{"compound": "dried amorphous SiO2, with strained, exposed Si and 1.4 free OH per nm²", "system": "surface O atom (bonded to H and Si, and to Hf of the adsorbate; 0.2 Å below the adsorbate-free surface's top heavy atom) beside intact adsorbed HfF4, coverage 0.69 per nm²", "method": "r2SCAN+rVV10", "remark": "one small patch, and a learned potential made the glass; the surface is metastable, as it has a lower form; partly dissociated, with a bond stretched by over 18%; at best metastable, as a reacted form is lower", "r(O-H) [angstrom]": 0.96, "r(O-Si) [angstrom]": 1.68, "r(O_surf–Hf_ads) [angstrom]": 2.40}
{"compound": "hydroxylated (0001) surface of α-Al2O3 with a bridging OH density of 15.3 nm⁻²", "system": "surface O atom (bonded to H and 2 Al, and to Zn of the adsorbate; donating 2 H bonds to O; level with the adsorbate-free surface's top heavy atom; one of 2 alike) beside the adsorbed product of the step O-H* + ZnEt2 → O-ZnEt* + C2H6, coverage 0.73 per nm²", "method": "r2SCAN+rVV10", "remark": "the product may have lower forms", "r(O-H) [angstrom]": 0.98, "shortest O–Al bond length [angstrom]": 1.82, "longest O-Al bond distance [angstrom]": 2.00, "r(O_surf–Zn_ads) [angstrom]": 2.28, "closest H···O contact among donated hydrogen bonds [angstrom]": 2.02}